## gas-phase reaction Hf(CH3)2Cp2 + B(OH)(OSiH3)2 → Hf(OB(OSiH3)2)(CH3)Cp2 + CH4, second reactant: a molecular model of boron's hydroxyl; surface modeled: silica
PW6B95-D3(BJ)//ωB97X-D3(BJ) results
remark: not checked against measurements
activation enthalpy at 298 K relative to the separated reactants on the singlet surface: 14.8 kJ mol⁻¹

## reaction N(CH3)2* → CH3NCH2* + H* on Si-terminated tetragonal MoSi2(112) precovered with 1.6 N(CH3)2 per nm², 1.24 nm² cell
RPBE//rev-vdW-DF2 results
activation barrier relative to the adsorbed reactant: 1.22 eV
reverse reaction barrier with respect to separately adsorbed products: 0.86 eV
transition-state destabilization relative to the clean surface, both energies referenced to the gas (positive = less stable): 0.26 eV

## dissociative attachment process e + PdOCl → O⁻ + PdCl in the gas phase
CCSD(T)//ωB97X-D3(BJ) results
remark: not checked against measurements
thermodynamic energy threshold E_thr at 0 K: 1.18 eV

## hydroxylated bixbyite In2O3(111), with 3.4 bridging OH per nm², band of the antisymmetric C-H stretch of CH3 bonded to Si (6 modes per cell) at the reacting site after the step O-H* + SiMe3(NMe2) → O-SiMe3* + HNMe2, 1.8 nm² cell
r²SCAN+rVV10 results
remark: the product may have lower forms
mean length of the bonds involved in the stretch: 1.096 Å

## Cu (Fm-3m), free-standing 0.88 nm thick (110) film, 7 atomic layers
RPBE on rescaled r²SCAN geometries results
remark: this method missed its lab check on elements' work functions
WF: 4.15 eV

## non-crystalline InGaZnO4, O atom (bonded to 1 In and 2 Ga; 2.72 Å from the defect) at an O vacancy holding two H (charge +2; as one H on metal and a hydroxyl; the missing O was bonded to 2 In, 1 Ga and 1 Zn; nearest metals Ga at 2.0 Å, In at 2.2 Å, Zn at 2.5 Å, In at 2.5 Å and Zn at 3.2 Å)
LAK on r²SCAN geometries results
remark: such values missed their lab check; a learned potential made the glass
¹⁷O NMR quadrupolar coupling parameter C_Q: 4.87 MHz

## clean (100) surface of TiN, reaction MoF6 → MoF6* (between the inhibitors) at a full inhibitor layer of butanal (bound by butanal → C4H7O* + ½ H2; 5.6 per nm²), less one molecule per cell,, 1.78 nm² cell, gas at 10 Pa
transition-state theory on optB88-vdW//r²SCAN+rVV10 results
remark: not checked against measurements; a lower path may exist; from a constrained structure, not a true saddle; the top may be a constrained point on the way into the layer; with estimated vibrations
log10 of the net rate per site in s⁻¹ at 250 °C, ignoring competing reactions: -5.6
log10 of the net rate per site in s⁻¹ at 400 °C, ignoring competing reactions: -1.3
log10 of the net rate per site in s⁻¹ at 550 °C, ignoring competing reactions: -0.6

## cleavage of free SiCl2Br2⁺ into SiClBr2 and Cl with the charge retained on the Cl fragment
ωB97M-V//ωB97X-D3(BJ) results
remark: not checked against measurements
energy change on dissociation at 0 K: 7.16 eV